Calculated properties

| formula | symmetry | functional | remark | mixing energy relative to Ti2ZrMoSe8 and Ti2ZrMoS8 in the C2/m structure [meV atom⁻¹] |
|---|---|---|---|---|
| Ti2ZrMoSe3S5 | No. 8 | DFT-r2SCAN | doubtful: it includes the strain energy of another functional's geometry | -1.048 |